O_i in amorphous InGaZnO₄ generated with a cooling rate of 3 K/ps, charge -1, with O bonded to Zn at 1.98 Å, Ga at 1.98 Å, Zn at 2.01 Å | r2SCAN meta-GGA (remark: a learned potential made the glass) | q_Bader of that O: -0.99 e
Sb-doped tetragonal (P42/nmc) Hf₀.₅Zr₀.₅O₂ with Sb on 12.5% of cation sites and compensating vacancies on 3.12% of O sites, fully relaxed Hf₁₄Zr₁₄Sb₄O₆₂ supercell, one special quasi-random structure | DFT-LDA (remark: not checked against measurements; the tetragonal cell is distorted, and is tetragonal only on average) | ⟨ε_∞⟩: 5.61
a-InZnO (In:Zn = 1:5), Zn atom (bonded to 4 O; 3.62 Å from the defect) at an O vacancy holding one H (charge -1; as H on metal; the missing O was bonded to 3 In; nearest metals In at 2.1 Å, In at 2.1 Å, In at 2.3 Å, In at 3.5 Å and Zn at 3.5 Å) | r2SCAN meta-GGA (remark: such values missed their lab check; a learned potential made the glass; it may ionize in a larger cell; metals trap two of the electrons, and in HSE06 such forms are almost never as stable as charge +1) | electric quadrupole interaction constant C_Q(⁶⁷Zn): -15.5 MHz | quadrupole asymmetry parameter η: 0.81
the gas-phase dissociative electron attachment e⁻ + SbMe2(iPr) → SbMe2 + iPr⁻ | ωB97M-V//ωB97X-D3(BJ) (remark: not checked against measurements) | reaction threshold energy from thermochemistry at 0 K: 2.52 eV